Simulation summary

Q: What does HSE06 hybrid DFT give for D022 TaPt3 (I4/mmm)?
A: The DOS within ~0.2 eV of EF is 0.268 states/eV per atom, the ⟨vF⟩ is 7.113 10⁵ m/s, the Hill shear modulus is 125.1 GPa, the Hill Young's modulus EH is 328.7 GPa, the elastic stiffness c11 is 401.2 GPa and the elastic stiffness c12 is 245.2 GPa.

Q: What does WC give for GaRuMg2 (Imm2)?
A: The DOS within ~0.2 eV of EF is 0.256 states/eV per atom and the ⟨vF⟩ is 5.174 10⁵ m/s.

Task: estimate the HISS result for Fe2CoPtNi2 (P4mm) (-2.4% biaxial strain in the (110) plane, other dimensions held) (remark: doubtful: it relaxed to a cell whose proportions differ from the given one's by over 8%).
Answer: DOS within ~0.2 eV of EF 0.298 states/eV per atom, spin polarization P close to the Fermi level -33.48 %, maximum local spin moment 3.464 μB, strain energy -6.180 meV atom⁻¹ and average in-plane stress (tensile positive) -7.005 GPa

Q: What does DFT (PBEsol) give for epsilon-SnCu3 (Pmmn) (+1.5% shear strain between [010] and [100])?
A: The DOS within ~0.2 eV of EF is 0.266 states/eV per atom, the strain energy is 0.640 meV atom⁻¹ and the shear stress is 0.962 GPa.

Task: estimate the DFT-LDA result for PbGe3Si (Imm2) (on the lattice of SnGe3Si).
Answer: DOS within ~0.2 eV of EF 0.049 states/eV per atom

Q: What does v2-sregTM give for ordered ZnS0.2Se0.4Te0.4 (I4mm)?
A: The DOS within ~0.2 eV of EF is 0.158 states/eV per atom.

Q: What does r2SCAN+D3(BJ) give for AgPt4 (I4/m) (on the lattice of Pt4Cu)?
A: The DOS within ~0.2 eV of EF is 1.147 states/eV per atom.

Task: estimate the OFR2 result for Zr2MoAu (P4/mmm).
Answer: DOS within ~0.2 eV of EF 0.785 states/eV per atom and ⟨vF⟩ 3.967 10⁵ m/s

Task: estimate the MS-PBEl result for PdRuTi4 (P4/mmm) (-1% biaxial strain in the (001) plane) (remark: doubtful: the average over energy may be far from the value at the Fermi level itself, and can even change the other way).
Answer: DOS within ~0.2 eV of EF 0.684 states/eV per atom

Q: What does HSE06 hybrid DFT give for Rh6Ti2B (Fm-3m)?
A: The DOS within ~0.2 eV of EF is 0.433 states/eV per atom.

Q: What does r2SCAN+D3(BJ)-ATM give for W2SiP (P4mm)?
A: The DOS within ~0.2 eV of EF is 0.262 states/eV per atom, the ⟨vF⟩ is 6.718 10⁵ m/s, the ħω_p (directional average) is 5.203 eV, the ħω_p,ab is 5.117 eV, the Drude ħω_p (c-axis component) is 5.369 eV and the ρ × λ (directional average) is 13.39 10⁻¹⁶ Ω m².

Task: estimate the MS-B86bl result for CdO (Fm-3m) (+2.4% biaxial strain in the (001) plane, other dimensions held).
Answer: DOS within ~0.2 eV of EF 0.230 states/eV per atom, ⟨vF⟩ 2.098 10⁵ m/s, strain energy 12.11 meV atom⁻¹ and average in-plane stress (tensile positive) 5.849 GPa

Q: What does r2SCAN+rVV10 give for SnPbGe2Te6 (P312) (-0.5% biaxial strain in the (0001) plane)?
A: The DOS within ~0.2 eV of EF is 0.284 states/eV per atom, the strain energy is 0.399 meV atom⁻¹ and the average in-plane stress (tensile positive) is -0.373 GPa.

Q: What does HSEsol give for MgZr3Pt2CuAl2 (Amm2)?
A: The DOS within ~0.2 eV of EF is 0.257 states/eV per atom.

Task: estimate the AM05 result for MnCu5 (Cmmm).
Answer: DOS within ~0.2 eV of EF 0.436 states/eV per atom, spin polarization P close to the Fermi level -33.69 % and maximum local spin moment 3.549 μB

Q: What does r2SCAN meta-GGA give for AuCaSb (P63mc) (-2.4% uniaxial strain along [1-100])?
A: The DOS within ~0.2 eV of EF is 0.073 states/eV per atom, the strain energy is 4.621 meV atom⁻¹ and the uniaxial stress σ (positive in tension) is -2.455 GPa.

Q: What does HSE12s give for CuZr2B2 (Cmmm) (on the lattice of Ti2CuB2)?
A: The DOS within ~0.2 eV of EF is 0.286 states/eV per atom.

Task: estimate the optB86b-vdW result for Ga2In2N3As (Pmm2).
Answer: DOS within ~0.2 eV of EF 0.109 states/eV per atom

Task: estimate the TM result for RuNb3TaN5 (P3m1).
Answer: DOS within ~0.2 eV of EF 0.422 states/eV per atom

Task: estimate the HSE06 hybrid DFT result for In2AuPd (Fm-3m).
Answer: DOS within ~0.2 eV of EF 0.189 states/eV per atom and ⟨vF⟩ 14.81 10⁵ m/s

Task: estimate the LDA (VWN) result for Pt2MgSi (I4/mmm).
Answer: DOS within ~0.2 eV of EF 0.705 states/eV per atom and ⟨vF⟩ 4.145 10⁵ m/s

Task: estimate the r2SCAN meta-GGA result for Y2Pt2In (Immm).
Answer: DOS within ~0.2 eV of EF 0.522 states/eV per atom

Task: estimate the r2SCAN meta-GGA result for SnAuCu (F-43m).
Answer: DOS within ~0.2 eV of EF 0.326 states/eV per atom, ⟨vF⟩ 12.65 10⁵ m/s, Hill shear modulus 18.06 GPa, Hill Young's modulus EH 51.10 GPa, elastic stiffness c11 121.1 GPa and elastic stiffness c12 89.32 GPa

Task: estimate the optB86b-vdW result for ordered Hg0.5Cd0.5Te (P3m1).
Answer: DOS within ~0.2 eV of EF 0.602 states/eV per atom

Q: What does HSE06 hybrid DFT give for LaMg2As2 (P-3m1)?
A: The DOS within ~0.2 eV of EF is 0.300 states/eV per atom, the Hill shear modulus is 41.24 GPa, the Hill Young's modulus EH is 102.4 GPa, the elastic stiffness c11 is 115.0 GPa, the elastic stiffness c12 is 40.71 GPa and the elastic stiffness c13 is 43.35 GPa.

Q: What does r2SCAN meta-GGA give for InZrPd2 (P4/mmm)?
A: The DOS within ~0.2 eV of EF is 0.555 states/eV per atom and the ⟨vF⟩ is 4.027 10⁵ m/s.

Q: What does HSE06 hybrid DFT give for TiNi2 (Fd-3m) (-0.8% uniaxial strain along [001])?
A: The DOS within ~0.2 eV of EF is 0.539 states/eV per atom, the strain energy is 0.564 meV atom⁻¹ and the uniaxial stress σ (positive in tension) is -1.870 GPa.

Task: estimate the LAK result for ordered CaHf0.5Zr0.5As2 (P2/m) (on the lattice of Ca2HfZrP4).
Answer: DOS within ~0.2 eV of EF 0.106 states/eV per atom

Task: estimate the r2SCAN meta-GGA result for W2Ru3Pt3 (P-6m2).
Answer: DOS within ~0.2 eV of EF 0.646 states/eV per atom

Task: estimate the DFT (PBEsol) result for MoTaNb2 (C2/m).
Answer: DOS within ~0.2 eV of EF 1.111 states/eV per atom, ⟨vF⟩ 5.433 10⁵ m/s, Hill shear modulus 46.28 GPa, Hill Young's modulus EH 129.4 GPa, ħω_p (directional average) 8.274 eV and ρ × λ (directional average) 5.107 10⁻¹⁶ Ω m²

Task: estimate the TM result for Ag3Cd2Sr (P6/mmm).
Answer: DOS within ~0.2 eV of EF 0.323 states/eV per atom

Q: What does r2SCAN+D3(BJ)+SOC give for TlCdF6 (P-1)?
A: The DOS within ~0.2 eV of EF is 0.550 states/eV per atom.